Calculated properties

Crystal, Functional, Remark, Result
CHC(O)O* on Ru(10-15), RPBE//rev-vdW-DF2, the same calculation in rev-vdW-DF2 missed its lab check, "ΔEf (vs. CH4(g), H2O(g), H2(g)) 3.28 eV"
MoO* on Mo(111), r2SCAN+rVV10//rev-vdW-DF2, the same calculation in rev-vdW-DF2 missed its lab check, formation energy referenced to solid Mo and gas-phase H2O and H2 -1.36 eV